Formula; Symmetry; Theory; Bulk modulus B [GPa]; observed
MnCo2Pd3Ni6; Pm; PET-OMat-S (machine-learned potential); 169; -
zinc-blende aluminum phosphide; -; GGA-PBE; 83; bulk modulus = 95 GPa
Al3N2P; P3m1; AM05; 124; -
GaAlS3; R3c; r2SCAN+D4; 105; -
ordered BiSbTe2.5Se0.5; Pm; PET-OMAD-S+D3(BJ) (machine-learned potential); 46; -
IrPtSi2; Pmc21; PET-OMAD-S (machine-learned potential); 202; -
diamond cubic Si; Fd-3m; PET-MAD-S 1.6 (machine-learned potential); 87; bulk modulus = 98 GPa (diamond)
ordered Zn0.5Cd0.5Ni2O4; I-4m2; CHGNet 0.3.0 (machine-learned potential); 107; -
YSc4Al2InN8; Pm; SevenNet-l3i5 (machine-learned potential); 152; -
ordered Ta0.5Nb0.5N; Pmc21; GGA-PBE; 211; -
InGa5P6; P3m1; GGA-PBE; 72; -
ZnAg3; Imm2; PET-MAD-S 1.6 (machine-learned potential); 87; -
Au5CuSn6; P-3m1; MACE-MPA-0 (machine-learned potential); 72; -
Si3Ge; P-4m2; Tersoff (force field); 92; -
ordered HgSe0.375S0.125Te0.5; P3m1; PET-OMat-S (machine-learned potential); 36; -
Fe2Ni3; Immm; EAM (force field); 147; -
Hf4ZrN5; Immm; PET-OMat-S (machine-learned potential); 251; -
ordered Sn0.2Si0.3Ge0.5; Imm2; GFN1-xTB (tight binding); 71; -
Lu2ScAlO6; R3; GGA-PBEsol; 179; -
CoCu2; I4/mmm; MEAM (force field); 159; -
InBiSb6Te12; Pm; PBE+D3; 31; -
In2AlGa3N6; Cm; PET-OMAD-S (machine-learned potential); 163; -
3C-gallium phosphide; -; GFN1-xTB (tight binding); 69; bulk modulus = 89 GPa (cubic)
MgCd2Zn3O6; Cm; PET-OMat-S (machine-learned potential); 111; -